Crystal	Symmetry	Case	Functional	Remark	Result
NdCoAsO	P4/nmm, tetragonal	-	PBEsol	-	formation enthalpy -1.84 eV atom⁻¹
Pt3Pd5 intermetallic	R-3m, rhombohedral	substitutional Au impurity at the Pd site (site 3 of 3), sublattice concentration 1/20	WC	doubtful: it includes the strain energy of another functional's geometry	energy of substitution 0.14 eV